rev-vdW-DF2 run on cyclic CH(SiI)CHCHCHCH adsorbed on Si-terminated Mo3Si(110) (remark: this method missed its lab check) finished: E_f (vs. HI(g), SiH4(g), CH4(g), H2(g)) = 3.48 eV
r2SCAN+rVV10//rev-vdW-DF2 run on H adatom on Ir(111) already carrying 7.8 F atoms/nm², 1.03 nm² cell (remark: the same calculation in rev-vdW-DF2 missed its lab check on clean surfaces) finished: energy of formation from H2(g) = -0.57 eV, change in E_ads with respect to the pristine surface (positive = less strongly bound) = 0.05 eV
optB88-vdW//rev-vdW-DF2 run on Ru(0001) with adsorbed cyclo-CCCH2CH2CCHCH2CH (remark: the same calculation in rev-vdW-DF2 missed its lab check) finished: energy of formation from CH4(g) and H2(g) = 7.07 eV
r2SCAN run on an O vacancy near the interface of orthorhombic Hf0.5Zr0.5O2(100) on amorphous SiO2, 4.5 Å into the orthorhombic Hf0.5Zr0.5O2 from interface 2, at a site bonded to 1 Hf + 2 Zr, Fermi level at the VBM of orthorhombic Hf0.5Zr0.5O2, against O2 molecules (remark: one site in one model; not checked against measurements) finished: formation energy of the +2 charge state = 0.76 eV, formation energy of the +1 charge state = 3.49 eV, formation energy of the 0 charge state = 6.76 eV, formation energy of the -1 charge state = 11.00 eV, formation energy of the -2 charge state = 15.31 eV